Simulation summary

| formula | space group | system | method | remark | result |
|---|---|---|---|---|---|
| 4H-silicon carbide | P6₃mc | (C_Si + Cᵢ) complex, 4H polytype, charge -1, spin 1/2, on the quasi-cubic site of Si, about Cs symmetry, nucleus: Si with 4 C at 1.88 Å, 2.72 Å from the atom with the most spin, mean of 2 alike | DFT-HSE06 | the isotropic part lacks core polarization | weakest principal silicon-29 hyperfine coupling -60.9 MHz; ²⁹Si A-tensor principal component of second-largest magnitude -61.3 MHz; ²⁹Si principal hyperfine coupling constant of largest magnitude -71.9 MHz |
| perovskite NaTaO3 | - | (111) film at +2% biaxial strain, space group P21/c, pseudocubic axes a ≤ b ≤ c | DFT (LDA) | the same calculation in PBEsol on the r2SCAN+rVV10 structure missed its lab check | ε∞ along a 5.34; ε∞ along b 5.34; high-frequency dielectric constant along c 5.35 |
| vanadium | Im3̄m | Bᵢ migration | PBEsol on rescaled r2SCAN geometries | the same calculation in r2SCAN missed its lab check on diffusivities; run without spin, though r2SCAN would give the crystal moments | activation barrier for 3D migration neglecting zero-point vibrational energy 0.53 eV; activation energy for three-dimensional migration including r2SCAN zero-point energy 0.50 eV |
| reaction Hf(NH2)Cp2Cl2* → Hf(NH2)Cp2Cl* + Cl* on Hf/N-terminated HfN(100) | - | - | optB88-vdW//rev-vdW-DF2 | the same calculation in rev-vdW-DF2 missed its lab check; an adsorbate's ring lies on the surface, and has nearly left its metal | activation energy from the adsorbed reactant 0.49 eV |
| HfZrO4 | Pc | La on Hf's site next to W on Hf's site, polar orthorhombic phase, Hf and Zr in alternate (001) planes, charge -2, spin 3/2, about C1 symmetry, nucleus: W with 6 O at 2.07 to 2.19 Å, part of the defect and with the most spin | PBEsol on HSE06 geometries | - | Voronoi spin population of the atom 1.971 electrons |
| zinc oxide | P6₃mc | wurtzite structure, under a constant hydrostatic pressure of 4 GPa, in tension along [0001], other stresses relaxed, stress and strain counted from the hydrostatic state | DFT-PBEsol | - | true stress at 1% elongation 1.39 GPa; true stress at 2.5% elongation 3.71 GPa; true stress at 5% elongation 7.99 GPa; true stress at 7.5% elongation 12.8 GPa; true stress at 10% elongation 17.9 GPa; true stress at 12.5% elongation 23.1 GPa |
| isolated slab with 5 metal-atom layers built from bulk antipolar Pbca ZrO₂ in the (211) orientation | - | indexed on a 10.1 × 5.3 × 5.1 Å cell, at +3% biaxial strain, bare | r2SCAN on r2SCAN+rVV10 geometries | not checked against measurements; it may have no barrier to the lower form; only metastable | surface energy per unit area (mean of both faces, relative to the equally strained crystal) 1.31 J/m^2; energy relative to the unstrained bulk monoclinic (P21/c) phase 492.1 meV per cation; abs. face-to-face vacuum-level offset 0.00 eV |
| V_Si near the SiO₂/Si(001) interface, model 2 | - | 2.7 Å into the Si from interface 1 | HISS | one site in one model; includes a wider rearrangement of the stack; the same calculation in HSE06 missed its lab check | thermodynamic charge-state transition energy (+1/0) from the top of the silicon valence band 0.40 eV; thermodynamic charge-state transition energy (0/-1) from the top of the silicon valence band 0.80 eV |
| AlSb | F-43m | in shear on (111) along [-1-12], other stresses relaxed | DFT-r2SCAN | this method missed its lab check | ideal shear strength (ISS) taken as the first peak in true stress 7.99 GPa; theoretical shear strength normalised by the shear modulus 0.297 |
| Pd2Si | P-62m | free-standing 1.24 nm diameter [0001] nanowire, 30 atoms per repeat, as Pd20Si10 | RPBE on rescaled r2SCAN geometries | - | N(EF) 0.286 states/(eV atom) |
| bare Rh(111) surface | - | band of the symmetric Mo-O stretch of O bonded to Mo and Rh (one mode per cell) at the reacting site after the step MoO2Cl2 → MoO2Cl* + Cl*, 1.0 nm² cell | rev-vdW-DF2 | not checked against measurements; the product may have lower forms | per-cell infrared absorption intensity for light polarized normal to the surface 1.1 km/mol |
| film of HfO₂ on SiO₂-covered Si(001) | - | Si atom (bonded to 1 O at 1.61 Å and 3 Si at 2.33 to 2.35 Å; bonded to the added O; 7.5 Å into the Si from the Si/SiO2 interface at the channel's upper face) at interstitial O (charge 0; 6.5 Å into the Si from the Si/SiO2 interface at the channel's upper face) in a stack | DFT-HSE06 | one small model of the interface | ground-state IAO charge of Si 0.57 e |